First-principles data

[transition-state theory on r2SCAN+rVV10] methylated amorphous SiO2 with 2.8 × 10¹⁴ Si-CH3/cm² and 1.4 × 10¹⁴ OH/cm² (SiOCH model), BCl3 adsorbed, surface cell area 1.45 nm² (remark: not checked against measurements; one patch of a glass that a learned potential made; the slab may have a lower form): log10 of the rate constant of molecular desorption in s⁻¹ (150 °C) = 12.8
[transition-state theory on rev-vdW-DF2//r2SCAN+rVV10] clean W(110), triethylaluminium adsorbed on a full inhibitor layer of (dimethylamino)trimethylsilane (bound by SiMe3(NMe2) → SiC5H14N* + ½ H2; 2.0 per nm²), surface cell area 1.48 nm² (remark: not checked against measurements; with estimated vibrations): log10 of the rate constant of molecular desorption in s⁻¹ (150 °C) = 12.0
[transition-state theory on optB88-vdW//r2SCAN+rVV10] clean Ru(0001), bis(ethylcyclopentadienyl)ruthenium adsorbed on a full inhibitor layer of 1-hexyne (bound by BuCCH → C6H9* + ½ H2; 6.3 per nm²), less one molecule per cell,, surface cell area 1.57 nm² (remark: not checked against measurements; with estimated vibrations): log10 of the rate constant of molecular desorption in s⁻¹ (150 °C) = 9.8, log10 of the rate constant of molecular desorption in s⁻¹ (250 °C) = 11.4, log10 of the rate constant of molecular desorption in s⁻¹ (350 °C) = 12.5
[transition-state theory on rev-vdW-DF2//r2SCAN+rVV10] a-Si3N4 with 4.3 NH2/nm² and 4.3 NH/nm², tetrakis(dimethylamido)hafnium adsorbed on a full inhibitor layer of acetic acid (bound by AcOH + NH2* → C2H3O2* + NH3; 4.3 per nm²), surface cell area 1.16 nm² (remark: not checked against measurements; one patch of a glass that a learned potential made; the slab has a lower form; with estimated vibrations): log10 of the rate constant of molecular desorption in s⁻¹ (150 °C) = 12.1